Computed values

Compound & Case & Theory & Remark & Result \\
\hline
CrCp2 adsorbed on bare Cu(111) & non-dissociative adsorption, θ = 1.14 nm⁻² & rev-vdW-DF2 & the same calculation in r2SCAN+rVV10 missed its lab check & E$_{slab}$+ads − E$_{slab}$ − E$_{ads}$,free -0.77 eV \\
amorphous HfO2 with 6.7 OH per nm² & reaction O-H* + Hf(NMe2)4 → O-Hf(NMe2)3* + HNMe2 (Hf(NMe2)4 = tetrakis(dimethylamido)hafnium) at a full inhibitor layer of aniline (bound by aniline + OH* → C6H6N* + H2O; 4.2 per nm²), less one molecule per cell,, 1.19 nm² cell & rev-vdW-DF2//r²SCAN+rVV10 & not checked against measurements; a surface atom is drawn up, over an unknown barrier; an unconfirmed saddle; one patch of a glass that a learned potential made & ΔE$_{TS}$ (vs. separated reactants) 0.43 eV; reaction barrier from the adsorbed state 1.17 eV; transition-state destabilization by the inhibitor (positive if raised), inhibited minus uninhibited surface at their respective best sites 2.10 eV \\